We ran HSE06 hybrid DFT on TiMnIrPt in Pmmm (on the lattice of TiMnCoPt) and found that its DOS within ~0.2 eV of E_F is 0.265 states/eV per atom, its degree of spin polarisation around E_F is -61.33 % and its largest atomic spin magnetic moment is 3.924 Bohr magnetons.